Simulation summary

YHfInAl in P4mm; DFT-HSE06; density of states N(E) averaged over approximately EF ± 0.2 eV: 0.636 states/eV per atom
Y₂TeSeF₂ in C2/m, monoclinic, biaxial ε∥ = +0.5%, (010) plane; DFT (LDA); energy relative to the unstrained structure: 0.523 meV/atom; mean biaxial stress (tension positive): 0.761 GPa
Al₃BP₃Sb in Pmm2, orthorhombic; DFT (LDA); formation energy: -0.24 eV/atom
ThTeF₂ in Pmmn, orthorhombic, uniaxial [001] strain of -2.4%; DFT-PBEsol; lowest zone-centre optic mode frequency (negative when imaginary): 65.40 cm⁻¹
Au₂YSi₂ in I4/mmm, tetragonal; DFT-r2SCAN; electron-phonon resistivity at 300 K: 18.6 μΩ cm
Al₂CaTe₄ in P4/nbm, tetragonal, biaxial ε∥ = +1%, (001) plane; DFT-PBEsol; mean atomic volume: 30.7 Å3/atom
Zn₂HgCd₃Te₆ in Cm, monoclinic, biaxial ε∥ = +1%, (100) plane; DFT-PBEsol; mean atomic volume: 32.2 Å3/atom
AuPdCa₂ in Fm3̄m, cubic, +1% biaxial (110) strain at constant perpendicular cell length; PET-OMat-S (machine-learned potential); energy relative to the unstrained structure: 1.604 meV/atom; mean biaxial stress (tension positive): 1.079 GPa
Nb₃TaCN in Imm2, orthorhombic; HSEsol+SOC; computed energy band gap: 0.00 eV
Al₅P₃As₂ in R3m, rhombohedral, biaxial ε∥ = +1.2%, (0001) plane; WC; computed minimum direct energy gap: 2.182 eV
Ga₃Al₃Ru₂Mn₄ in I4/mmm, tetragonal; LDA (VWN); density of states N(E) averaged over approximately EF ± 0.4 eV: 0.847 states/eV per atom; spin polarisation in the vicinity of the Fermi level: -50.96 %; maximum local spin moment: 2.274 μB
K2AuBr2Cl2 in Cmmm, -1.5% biaxial strain in the (001) plane; HISS+SOC; lowest zone-centre optic mode frequency (negative when imaginary): 46.75 cm⁻¹